DFT results

[DFT (r2SCAN)] NaPbMgInSe4 (Imma): computed band gap = 0.09 eV
[DFT (PBEsol)] Ag4Zn (I4/m): mean linear thermal expansion at 300 K in the full quasi-harmonic approximation by PBEsol = 22.1 10⁻⁶/K, share of the positive part of the expansion at 300 K that modes with a negative Grüneisen parameter cancel, by PBEsol = 0.00 %
[r2SCAN+rVV10] Ag3Cd3GaTe6 (R3): volume = 30.2 Å³/atom
[Boltzmann equation in r2SCAN] NaSrLaZn3O6 (P2_12_12_1), temperature: 300: mean lattice thermal conductivity in r2SCAN at 300 K = 2.43 W/(m K), lattice thermal conductivity in its worst direction at 300 K by the Boltzmann equation in r2SCAN = 1.96 W/(m K), ratio of the best direction's lattice thermal conductivity to the worst's at 300 K by the Boltzmann equation in r2SCAN = 1.40, mean width of the phonons, as a share of their frequency, in r2SCAN at 300 K = 3.7 %, share of the lattice thermal conductivity that is tunnelling between modes at 300 K by the Boltzmann equation in r2SCAN = 25.45 %
[DFT (r2SCAN)] ZnGa2GeAs4 (I-42m): volume = 22.7 Å³/atom
[r2SCAN+rVV10] AgGaSi2P4 (I-4): bulk modulus = 97 GPa
[Boltzmann equation in PET-MAD, on a structure that the potential relaxed and DFT didn't] ScVO4 (I4_1/amd), temperature: 300: share of the lattice thermal conductivity that is tunnelling between modes at 300 K by the Boltzmann equation in a learned potential = 17.35 %, share of the heat-carrying phonons' scattering that is by four-phonon collisions at 300 K by the Boltzmann equation in a learned potential = 12.1 %, free path beyond which half of the heat is carried at 300 K by the Boltzmann equation in a learned potential = 3.5 nm, lattice thermal conductivity along a at 300 K by the Boltzmann equation in a learned potential = 3.96 W/(m K), lattice thermal conductivity along b at 300 K by the Boltzmann equation in a learned potential = 3.96 W/(m K), lattice thermal conductivity along c at 300 K by the Boltzmann equation in a learned potential = 4.41 W/(m K)
[r2SCAN+rVV10] Ga2Te5 (Cmc2_1): volume = 32.4 Å³/atom
[DD-r2SCANH with spin-orbit coupling] TeSe2 (C2): computed band gap = 0.93 eV
[r2SCAN+U] Ra2U3O11 (Cm): volume = 17.6 Å³/atom
[Boltzmann equation in PET-MAD, on a structure that the potential relaxed and DFT didn't] Pt2SnS3 (Pnma), temperature: 300: mean lattice thermal conductivity at 300 K by the Boltzmann equation in a learned potential = 9.62 W/(m K), lattice thermal conductivity in its best direction at 300 K by the Boltzmann equation in a learned potential = 16.26 W/(m K), lattice thermal conductivity in its worst direction at 300 K by the Boltzmann equation in a learned potential = 5.88 W/(m K), ratio of the best direction's lattice thermal conductivity to the worst's at 300 K by the Boltzmann equation in a learned potential = 2.77, mean lattice thermal conductivity with one isotope of each element at 300 K by the Boltzmann equation in a learned potential = 9.81 W/(m K), mean width of the phonons, as a share of their frequency, at 300 K by the Boltzmann equation in a learned potential = 0.54 %
[r2SCAN+rVV10] Na9RhSi6O18 (R3c): shear modulus = 59 GPa, Young's modulus = 149 GPa